Calculated properties

At the r2SCAN on HSE06 geometries level, a platinum-for-gallium substitution in wurtzite gallium(III) nitride (P6₃mc) (charge 0, spin 3/2, about C3v symmetry, nucleus: Ga with 4 N at 1.94 to 1.96 Å, 5.21 Å from the atom with the most spin) (remark: the isotropic part lacks core polarization; in a test radical the isotropic part was over 25% off the all-electron value) shows a ⁶⁹Ga isotropic hyperfine coupling of 3.52 MHz and a b(⁶⁹Ga) (axial hf term, A∥ = a + 2b) of 0.34 MHz.